Calculated properties

With r²SCAN, we obtain for a neutral cobalt vacancy (VCo) (site 3 of 5) in trigonal NbCo3 [P3m1, #156] (36-atom host supercell, Co-rich regime) (remark: not the ground state; doubtful) an E_f of 1.6 eV. With PET-OMat-S (machine-learned potential), we obtain for a neutral Ni vacancy in HfNi2B2 [I4/mmm] (25-atom cell, from the pure elements) an E_f of 2.3 eV. Calculations on a neutral tin-on-germanium antisite defect (SnGe) (site 5 of 5) in orthorhombic SnGe11 [C222, #21] (24-atom host supercell, Sn-rich regime) with PBEsol yield an E_f of 0.3 eV. With PBEsol, we obtain for a neutral germanium vacancy (VGe) (9-fold site) in hexagonal BaRh6Ge4 [P-6m2, #187] (33-atom supercell, elemental reference states) an E_f of 4.6 eV. With PBEsol, we obtain for a neutral hafnium vacancy (VHf) (4-fold site) in tetragonal Hf3ZrMn2 [P4/mmm, #123] (24-atom supercell, elemental reference states) an E_f of 3.4 eV. Calculations on a neutral Ti vacancy (site 3 of 3) in NbTi3O8 [Pmm2] (24-atom cell, from the pure elements) with PBEsol yield an E_f of 10.3 eV. With PBEsol, we obtain for a neutral sulfur vacancy (VS) (site 2 of 3) in monoclinic Pb6S5Te [C2/m, #12] (36-atom supercell, elemental reference states) an E_f of 2.3 eV. With HSE06+D3(BJ), we obtain for a neutral sulfur vacancy (VS) (site 3 of 5) in trigonal Sn4S5Te3 [P3m1, #156] (36-atom supercell, elemental reference states) (remark: doubtful: it includes the strain energy of another functional's geometry) an E_f of 3.0 eV. Calculations on a neutral nitrogen vacancy (VN) in orthorhombic Ti3GeN [Cmcm, #63] (30-atom supercell, elemental reference states) with HSE06 (remark: doubtful: it includes the strain energy of another functional's geometry) yield an E_f of 4.5 eV. With r²SCAN, we obtain for a neutral palladium vacancy (VPd) in monoclinic Sr2PdAg [P2_1/m, #11] (32-atom supercell, elemental reference states) an E_f of 1.4 eV. Calculations on a neutral cadmium vacancy (VCd) in trigonal CdZn5SeTe5 [P3m1, #156] (48-atom supercell, elemental reference states) with BLYP (remark: doubtful: it includes the strain energy of another functional's geometry) yield an E_f of 2.0 eV. Calculations on a neutral bromine vacancy (VBr) in triclinic CuFeCl3Br [P1, #1] (24-atom supercell, elemental reference states) with MACE-MPA-0 (machine-learned potential) yield an E_f of 1.4 eV. Calculations on a neutral beryllium vacancy (VBe) in tetragonal beryllium selenide (BeSe) [P4/nmm, #129] (64-atom host supercell, Se-rich regime) with r2SCAN+D3(BJ) yield an E_f of 1.8 eV. With MACE-MPA-0 (machine-learned potential), we obtain for neutral interstitial hydrogen (H_i) in tetragonal Fe4Co2PtNi [P4/mmm, #123] (32-atom supercell, elemental reference states) an E_f of 0.1 eV. Calculations on a neutral C vacancy in NbV2C2 [R-3m] (35-atom cell, from the pure elements) with HSE06 (remark: doubtful: it includes the strain energy of another functional's geometry) yield an E_f of 1.5 eV. Calculations on a neutral sulfur self-interstitial (S_i) in rhombohedral Cd6S5Se [R3, #146] (24-atom supercell, elemental reference states) with r2SCAN+D3(BJ)-ATM yield an E_f of 1.3 eV.